Computed values

| formula | symmetry | case | theory | remark | defect formation enthalpy ΔHf [eV] |
|---|---|---|---|---|---|
| NbSi2 | P3212 | neutral O interstitial, 27-atom cell, Nb-rich | GGA-PBEsol | - | -0.38 |
| WMo3Se8 | P-6m2 | point defect V_{Se}^0 (site 4 of 4), 48-atom cell, from the pure elements | DFT-LDA | doubtful: it includes the strain energy of another functional's geometry | 3.29 |
| Al2PSb | R3m | neutral F interstitial, 28-atom cell, from the pure elements | GGA-PBEsol | - | -3.35 |
| InGaSSe | P-6m2 | point defect Ga_{i}^0, 32-atom cell, from the pure elements | PBE+D3 | doubtful: it includes the strain energy of another functional's geometry | 1.37 |
| KLiHfN2 | Pmm2 | point defect V_{Li}^0, 30-atom cell, from the pure elements | GGA-PBE | - | 2.66 |
| K2Ag2SeTe | P4mm | point defect K_{i}^0, 24-atom cell, from the pure elements | GGA-PBEsol | - | 1.62 |
| SnSi5C6 | P3m1 | point defect V_{C}^0 (site 2 of 6), 48-atom cell, from the pure elements | GGA-PBEsol | - | 3.69 |
| Hf3TiO8 | I-42m | point defect H_{i}^0, 24-atom cell, from the pure elements | GGA-PBE | - | 2.11 |